Calculated properties

Sr2MgRh4Ge3 (space group C222), Ga-on-Ge substitution (Ga_{Ge}) (4-fold site), 1-in-9 replacement
functional: PET-OMat-S (machine-learned potential)
energy of substitution: 0.1 eV

TaPd3 (space group P21/m), Ni-on-Pd substitution (Ni_{Pd}) (site 4 of 4), 1-in-24 replacement
functional: HSE
remark: doubtful: it includes the strain energy of another functional's geometry
energy of substitution: 0.6 eV